DFT results

The reaction Al(NMe2)* + F* + Ga(NMe2)3(g) → Al(NMe2)2* + GaF(NMe2)2(g) at a top Al atom (originally bonded to 3 O and 3 F) on α-Al2O3(0001) slab with a fluorinated surface holding 15.3 F per nm² (1.37 nm² cell) was studied in RPBE//r2SCAN+rVV10 (remark: not checked against measurements; a state may be metastable), where its reaction energy ΔE for taking up the ligand equals 1.04 eV.